Calculated properties

Formula & Case & Method & Remark & Result \\
\hline
regular zinc-oxygen bond near the interface of amorphous HfO$_2$ on amorphous InGaZnO$_4$ & 0.4 Å into the amorphous HfO2 from interface 1, total charge 0, reaction: among the atoms of Zn-O + HF, a step that breaks Ga-O, Ga-O, Zn-O, Zn-O, O-H, Hf-O and Hf-O and forms Zn-O, O-H and Hf-O & RPBE & one path at one site in one model; a more direct path may be much lower; more than one step, with one saddle converged; not checked against measurements & activation energy of the forward reaction 1.64 eV; E$_{TS}$ − E$_{FS}$ 1.61 eV \\
a regular O atom near the interface of amorphous Al2O3 on amorphous InGa3Zn2O8 & 2.4 Å into the amorphous InGa3Zn2O8 from interface 1, total charge +1, reaction: O-H → H on another O, sought towards the channel's middle & r2SCAN & one path at one site in one model; the start is hardly a minimum; not checked against measurements & activation energy of the forward reaction 0.02 eV; reaction energy, ΔE -0.14 eV \\
Si dangling bond with mixed back-bonding (two O, one Si) near SiO$_2$-covered Si(110) & 1.4 Å into the amorphous SiO2 from interface 1, total charge 0, reaction: Si• + NH3 → Si-NH2 + H & r2SCAN+rVV10 & one path at one site in one model; the released atom ends up bonded, not free; an end point may not be fully relaxed; more than one step, with one saddle converged; not checked against measurements & activation energy of the forward reaction 0.20 eV \\
a Si dangling bond (backed by three O) near the interface of SiO2 on Si0.75Ge0.25(110) strained to Si & 4.3 Å into the amorphous SiO2 from interface 2, total charge 0, reaction: Si• + H2 → Si-H + H & RPBE & one path at one site in one model; the reactants have a lower arrangement; no saddle lies above both ends; the same calculation in HSE06 missed its lab check & activation energy of the forward reaction 0.28 eV \\